Relaxed structures from a DFT study of B on Si's site next to P on Si's site in Si2N2O (Cmc21)

They can include metastable forms and reference structures, such as a clean host or a free molecule. Learned potentials proposed many of the starting structures, and made any amorphous part.

A periodic cell (BN64O32PSi62, charge -2), relaxed in DD-r2SCAN (31.1% exact exchange):
160
Lattice="-4.4162 -8.2106 -9.6588 4.4162 8.2106 -9.6588 13.2486 2.7369 0" pbc="T T T"
N 1.933 -0.677 -17.661
N 11.315 2.05 -17.667
N 6.358 2.083 -17.648
O 13.248 3.868 -17.173
O 8.836 1.142 -17.123
Si 1.559 0.822 -16.9
Si 7.271 0.844 -16.884
Si 10.41 0.811 -16.898
Si 11.691 3.539 -16.884
N 10.814 0.643 -15.273
N 1.932 0.678 -15.254
N 2.479 -2.037 -15.226
N 6.871 0.685 -15.228
N 2.45 3.404 -15.228
N 6.406 3.411 -15.231
N 11.344 3.393 -15.236
O 8.814 -1.123 -14.77
O 0.018 -1.152 -14.728
O 4.391 1.649 -14.71
Si 7.261 -0.816 -14.483
Si 10.387 -0.821 -14.501
Si 5.959 1.922 -14.473
O 8.906 4.346 -14.537
Si 7.323 4.638 -14.456
Si 1.552 -0.788 -14.432
Si 2.803 1.893 -14.434
Si 11.694 1.894 -14.403
Si 10.516 4.597 -14.369
N 11.242 1.99 -12.863
N 2.452 -3.371 -12.826
N 6.377 -3.429 -12.833
N 6.885 -0.689 -12.822
N 10.681 -0.742 -12.824
N 2.025 -0.586 -12.809
N 2.388 1.978 -12.788
N 6.32 2.049 -12.808
N 6.84 4.787 -12.817
N 11.026 4.878 -12.752
N 15.168 7.526 -12.837
O 13.396 3.551 -12.369
O 8.839 6.519 -12.365
O -0.03 -4.331 -12.315
O 4.442 -1.65 -12.302
O 8.784 1.095 -12.266
O 4.355 3.821 -12.304
Si -1.601 -4.651 -12.088
Si 1.539 -4.604 -12.076
Si 2.857 -1.856 -12.081
Si 5.997 -1.935 -12.068
B 1.635 0.75 -12.098
Si 7.241 0.811 -12.055
Si 10.388 0.851 -12.123
Si 2.773 3.483 -12.087
Si 5.924 3.546 -12.064
Si 7.271 6.268 -12.076
Si 10.414 6.332 -12.063
P 12.39 4.499 -11.651
N 1.919 0.674 -10.54
N -1.956 -4.789 -10.417
N 1.917 -4.76 -10.411
N 6.901 -4.805 -10.416
N 6.372 -2.079 -10.403
N 2.504 -2.043 -10.416
N 6.845 0.66 -10.392
N 10.75 0.712 -10.428
N 2.43 3.415 -10.42
N 6.332 3.415 -10.401
N 11.481 3.576 -10.402
N 6.923 6.146 -10.406
N 10.66 6.239 -10.363
N 11.304 8.94 -10.402
N 15.191 8.887 -10.422
O -0.007 -6.581 -9.884
O 4.419 -3.882 -9.886
O 0.006 -1.165 -9.9
O 8.83 -1.114 -9.872
O 4.382 1.625 -9.9
O 8.847 4.291 -9.886
O 4.428 7.069 -9.914
O 13.21 7.151 -9.865
Si 11.704 1.984 -9.773
Si -1.577 -6.278 -9.658
Si 1.554 -6.256 -9.65
Si 2.855 -3.535 -9.667
Si 1.56 -0.785 -9.731
Si 10.402 -0.78 -9.675
Si 2.789 1.886 -9.729
Si 5.942 1.911 -9.651
Si 7.282 4.634 -9.655
Si 10.403 4.681 -9.656
Si 5.992 7.383 -9.661
Si 14.789 7.39 -9.669
Si 16.109 10.115 -9.662
Si 5.986 -3.572 -9.646
Si 7.263 -0.827 -9.64
Si 11.647 7.436 -9.641
N 11.286 2.095 -8.068
N -1.942 -6.145 -7.996
N 2.481 -3.405 -7.999
N 6.355 -3.43 -7.983
N 1.946 -0.668 -8.036
N 6.892 -0.693 -7.972
N 10.787 -0.669 -8.005
N 2.453 2.049 -8.038
N 6.342 2.055 -7.99
N 6.894 4.798 -7.992
N 10.751 4.827 -7.981
N 15.177 7.526 -8.016
N 11.287 7.566 -7.976
O 4.428 -1.612 -7.464
O 8.829 1.13 -7.48
O 4.404 3.857 -7.485
O 13.242 3.87 -7.467
O 8.816 6.626 -7.474
O 0.004 -4.338 -7.431
Si 2.854 -1.902 -7.259
Si 1.561 0.815 -7.266
Si 10.411 0.844 -7.285
Si 2.831 3.542 -7.271
Si 11.67 3.566 -7.276
Si -1.57 -4.651 -7.227
Si 1.576 -4.634 -7.225
Si 5.989 -1.942 -7.203
Si 7.265 0.818 -7.239
Si 5.969 3.562 -7.244
Si 7.254 6.305 -7.227
Si 10.378 6.318 -7.232
N 2.506 -2.077 -5.583
N 1.954 0.655 -5.6
N 6.884 0.688 -5.576
N 10.783 0.682 -5.61
N 2.451 3.387 -5.605
N 6.349 3.431 -5.582
N 11.303 3.411 -5.601
N 10.751 6.158 -5.571
N 6.368 -2.085 -5.541
O 0.014 -1.135 -5.072
O 8.816 -1.098 -5.057
O 4.419 1.611 -5.067
O 8.824 4.336 -5.044
Si 1.584 -0.84 -4.837
Si 7.25 -0.812 -4.811
Si 10.387 -0.814 -4.841
Si 2.848 1.908 -4.843
Si 5.979 1.935 -4.826
Si 11.692 1.914 -4.848
Si 10.393 4.647 -4.834
Si 7.257 4.679 -4.822
N 1.955 -0.692 -3.17
N 6.862 -0.604 -3.154
N 2.493 2.035 -3.173
N 11.321 2.048 -3.181
N 6.355 2.108 -3.166
O 13.262 3.847 -2.653
O 8.837 1.165 -2.643
Si 1.58 0.808 -2.42
Si 10.4 0.813 -2.424
Si 7.267 0.876 -2.405
Si 11.695 3.543 -2.419
N 1.95 0.673 -0.756

A periodic cell (BN64O32PSi62, charge +1, net moment 1 μB), relaxed in r2SCAN:
160
Lattice="-4.4423 -8.2515 -9.7119 4.4423 8.2515 -9.7119 13.327 2.7505 0" pbc="T T T"
N 6.388 2.075 -17.751
N 11.383 2.061 -17.75
N 1.926 -0.687 -17.748
O 8.883 1.151 -17.248
O 13.311 3.917 -17.248
Si 1.553 0.829 -17.007
Si 7.311 0.828 -16.997
Si 10.452 0.821 -16.997
Si 11.738 3.579 -17.005
N 2.506 -2.048 -15.308
N 1.922 0.684 -15.324
N 6.939 0.68 -15.324
N 10.825 0.678 -15.323
N 2.495 3.412 -15.293
N 6.383 3.427 -15.321
N 11.378 3.432 -15.326
O -0.004 -1.164 -14.801
O 8.886 -1.162 -14.822
O 8.882 4.365 -14.778
O 4.436 1.581 -14.746
Si 1.557 -0.821 -14.582
Si 7.316 -0.83 -14.567
Si 10.456 -0.835 -14.569
Si 2.86 1.896 -14.56
Si 6.022 1.915 -14.555
Si 11.747 1.921 -14.575
Si 7.3 4.678 -14.573
Si 10.464 4.679 -14.564
N 2.48 -3.379 -12.871
N 6.371 -3.426 -12.884
N 6.959 -0.675 -12.89
N 10.834 -0.682 -12.897
N 1.934 -0.63 -12.875
N 6.424 2.071 -12.892
N 11.421 2.073 -12.891
N 6.9 4.831 -12.907
N 10.899 4.823 -12.896
N 15.256 7.543 -12.887
N 2.45 1.993 -12.843
O -0.007 -4.348 -12.408
O 4.419 3.819 -12.406
O 13.42 3.863 -12.354
O 8.89 6.608 -12.409
O 4.438 -1.556 -12.347
O 8.928 1.161 -12.328
Si -1.574 -4.682 -12.148
Si 1.562 -4.651 -12.139
Si 2.872 -1.889 -12.078
Si 6.021 -1.906 -12.13
P 1.599 0.778 -12.098
Si 7.347 0.832 -12.128
Si 10.505 0.827 -12.119
Si 2.848 3.562 -12.123
Si 6.01 3.569 -12.142
Si 11.782 3.568 -12.124
Si 7.31 6.328 -12.145
Si 10.466 6.328 -12.138
N -1.934 -4.83 -10.47
N 1.922 -4.786 -10.462
N 6.9 -4.825 -10.463
N 6.416 -2.062 -10.462
N 1.958 0.604 -10.519
N 6.949 0.689 -10.461
N 10.964 0.68 -10.462
N 2.476 3.401 -10.465
N 6.373 3.44 -10.465
N 11.455 3.435 -10.45
N 6.951 6.184 -10.467
N 10.823 6.182 -10.464
N 11.39 8.948 -10.465
N 15.273 8.915 -10.466
N 2.432 -1.965 -10.422
O 0.005 -6.66 -9.955
O 4.4 -3.812 -9.981
O 8.922 -1.09 -9.973
O 4.443 1.576 -9.966
O 8.899 4.323 -9.97
O 4.436 7.105 -9.973
O 13.318 7.087 -9.964
O 0.169 -1.088 -9.851
B 1.588 -0.833 -9.769
Si -1.567 -6.336 -9.711
Si 1.573 -6.313 -9.713
Si 5.988 -3.563 -9.717
Si 2.818 -3.509 -9.723
Si 7.341 -0.817 -9.71
Si 10.502 -0.817 -9.71
Si 2.871 1.886 -9.743
Si 6.017 1.923 -9.71
Si 11.9 1.923 -9.686
Si 7.326 4.67 -9.713
Si 10.471 4.661 -9.713
Si 6.01 7.42 -9.716
Si 11.748 7.43 -9.713
Si 14.886 7.412 -9.711
Si 16.189 10.17 -9.714
N 1.979 -0.654 -8.201
N 2.49 2.051 -8.072
N -1.942 -6.191 -8.034
N 2.472 -3.421 -8.04
N 6.35 -3.433 -8.037
N 6.961 -0.682 -8.034
N 10.834 -0.693 -8.025
N 6.389 2.07 -8.035
N 11.416 2.056 -8.032
N 6.952 4.821 -8.035
N 10.823 4.815 -8.034
N 11.381 7.569 -8.039
N 15.265 7.555 -8.041
O 4.432 -1.559 -7.555
O -0.008 -4.354 -7.51
O 8.899 1.167 -7.534
O 4.445 3.89 -7.549
O 13.314 3.877 -7.543
O 8.882 6.667 -7.529
Si -1.577 -4.687 -7.267
Si 1.562 -4.679 -7.279
Si 2.873 -1.924 -7.318
Si 6.012 -1.91 -7.289
Si 1.553 0.837 -7.32
Si 7.328 0.835 -7.282
Si 10.467 0.824 -7.285
Si 2.878 3.573 -7.294
Si 6.021 3.582 -7.281
Si 11.736 3.57 -7.274
Si 7.313 6.335 -7.282
Si 10.452 6.331 -7.281
N 1.953 0.667 -5.656
N 2.481 -2.063 -5.648
N 6.372 -2.059 -5.612
N 6.952 0.697 -5.608
N 10.827 0.672 -5.605
N 2.497 3.421 -5.626
N 11.37 3.431 -5.602
N 6.373 3.455 -5.599
N 10.821 6.184 -5.606
O 8.876 -1.167 -5.101
O -0.004 -1.147 -5.114
O 4.447 1.588 -5.103
O 8.872 4.351 -5.083
Si 1.567 -0.824 -4.867
Si 7.306 -0.818 -4.856
Si 10.445 -0.834 -4.853
Si 2.873 1.912 -4.87
Si 6.016 1.935 -4.853
Si 11.749 1.919 -4.851
Si 7.306 4.692 -4.835
Si 10.446 4.677 -4.846
N 1.95 -0.676 -3.196
N 6.932 -0.669 -3.182
N 2.485 2.064 -3.199
N 6.398 2.093 -3.18
N 11.384 2.059 -3.177
O 8.887 1.15 -2.68
O 13.314 3.9 -2.661
Si 1.563 0.828 -2.429
Si 7.313 0.84 -2.428
Si 10.454 0.818 -2.425
Si 11.739 3.578 -2.421
N 1.945 0.678 -0.757

A periodic cell (BN64O32PSi62, charge -2), relaxed in r2SCAN:
160
Lattice="-4.4423 -8.2515 -9.7119 4.4423 8.2515 -9.7119 13.327 2.7505 0" pbc="T T T"
N 1.936 -0.682 -17.754
N 11.39 2.058 -17.76
N 6.388 2.091 -17.742
O 13.326 3.905 -17.275
O 8.889 1.164 -17.227
Si 1.565 0.828 -16.991
Si 7.316 0.849 -16.976
Si 10.47 0.816 -16.989
Si 11.761 3.558 -16.975
N 10.87 0.648 -15.352
N 2.502 -2.045 -15.307
N 1.935 0.684 -15.334
N 6.921 0.69 -15.309
N 2.473 3.423 -15.308
N 6.435 3.43 -15.312
N 11.42 3.412 -15.316
O 8.866 -1.148 -14.861
O 0.019 -1.175 -14.816
O 4.418 1.639 -14.802
Si 7.307 -0.822 -14.562
Si 10.447 -0.827 -14.579
Si 5.993 1.929 -14.551
O 8.957 4.352 -14.631
Si 1.56 -0.794 -14.51
Si 2.823 1.901 -14.513
Si 11.765 1.902 -14.478
Si 10.575 4.62 -14.451
Si 7.366 4.661 -14.536
N 2.474 -3.39 -12.893
N 6.407 -3.448 -12.9
N 6.937 -0.694 -12.889
N 10.734 -0.75 -12.89
N 2.035 -0.589 -12.877
N 2.412 1.986 -12.855
N 11.325 1.999 -12.924
N 6.35 2.057 -12.875
N 6.888 4.809 -12.885
N 15.25 7.561 -12.903
N 11.077 4.901 -12.823
O 13.478 3.574 -12.451
O -0.031 -4.335 -12.392
O 4.47 -1.639 -12.379
O 4.382 3.859 -12.38
O 8.889 6.572 -12.439
O 8.839 1.123 -12.345
Si -1.609 -4.672 -12.153
B 1.652 0.754 -12.163
Si 10.452 0.857 -12.189
Si 2.793 3.503 -12.152
Si 1.545 -4.625 -12.141
Si 2.877 -1.864 -12.147
Si 6.032 -1.943 -12.133
Si 7.289 0.817 -12.121
Si 5.959 3.566 -12.13
Si 7.313 6.302 -12.141
Si 10.472 6.365 -12.129
P 12.471 4.53 -11.715
N 1.926 0.678 -10.598
N -1.96 -4.811 -10.471
N 1.92 -4.782 -10.465
N 6.949 -4.827 -10.469
N 2.527 -2.05 -10.47
N 6.402 -2.087 -10.456
N 10.806 0.717 -10.482
N 2.452 3.433 -10.474
N 6.364 3.434 -10.456
N 6.968 6.179 -10.46
N 15.274 8.933 -10.476
N 11.378 8.986 -10.457
N 6.896 0.666 -10.447
N 11.551 3.591 -10.45
N 10.719 6.271 -10.418
O 4.444 -3.919 -9.95
O 0.006 -1.188 -9.966
O 4.41 1.616 -9.964
O 8.898 4.299 -9.95
O 4.453 7.088 -9.977
O -0.008 -6.633 -9.947
O 8.883 -1.138 -9.936
O 13.289 7.17 -9.927
Si 1.567 -0.79 -9.784
Si 2.808 1.893 -9.781
Si 11.774 1.99 -9.823
Si -1.585 -6.311 -9.71
Si 1.561 -6.289 -9.702
Si 2.873 -3.554 -9.719
Si 6.019 -3.591 -9.698
Si 7.309 -0.833 -9.692
Si 10.462 -0.786 -9.726
Si 5.977 1.919 -9.704
Si 7.326 4.657 -9.707
Si 10.463 4.701 -9.707
Si 6.024 7.419 -9.712
Si 14.876 7.425 -9.721
Si 11.718 7.472 -9.693
Si 16.205 10.164 -9.713
N 1.948 -0.673 -8.078
N 2.476 2.057 -8.079
N 11.364 2.101 -8.105
N 15.26 7.561 -8.056
N -1.947 -6.178 -8.036
N 2.503 -3.424 -8.04
N 6.383 -3.449 -8.024
N 6.94 -0.697 -8.014
N 10.842 -0.675 -8.045
N 6.373 2.064 -8.032
N 6.942 4.82 -8.033
N 10.804 4.848 -8.02
N 11.361 7.601 -8.017
O 0.003 -4.342 -7.482
O 4.453 -1.6 -7.516
O 8.882 1.154 -7.53
O 4.43 3.894 -7.536
O 13.319 3.911 -7.516
O 8.867 6.679 -7.524
Si -1.578 -4.673 -7.266
Si 1.583 -4.656 -7.264
Si 2.871 -1.909 -7.299
Si 1.567 0.821 -7.305
Si 7.31 0.824 -7.278
Si 10.471 0.849 -7.322
Si 2.85 3.561 -7.31
Si 6.003 3.581 -7.283
Si 11.741 3.585 -7.314
Si 7.298 6.338 -7.265
Si 10.437 6.351 -7.27
Si 6.021 -1.949 -7.244
N 2.526 -2.085 -5.612
N 6.398 -2.092 -5.572
N 1.957 0.661 -5.627
N 6.933 0.694 -5.604
N 10.837 0.687 -5.636
N 2.474 3.406 -5.633
N 11.377 3.43 -5.628
N 6.379 3.45 -5.61
N 10.806 6.191 -5.598
O 0.012 -1.158 -5.109
O 8.868 -1.123 -5.093
O 4.445 1.6 -5.104
O 8.875 4.339 -5.08
Si 1.59 -0.845 -4.863
Si 10.447 -0.821 -4.865
Si 2.867 1.915 -4.868
Si 6.013 1.943 -4.852
Si 11.762 1.922 -4.873
Si 10.452 4.669 -4.859
Si 7.294 -0.818 -4.838
Si 7.301 4.701 -4.848
N 1.956 -0.697 -3.185
N 6.91 -0.609 -3.169
N 2.517 2.043 -3.188
N 6.385 2.117 -3.18
N 11.396 2.056 -3.195
O 8.889 1.188 -2.666
O 13.34 3.885 -2.676
Si 1.587 0.814 -2.432
Si 10.46 0.819 -2.435
Si 7.311 0.882 -2.417
Si 11.766 3.563 -2.431
N 1.953 0.678 -0.756
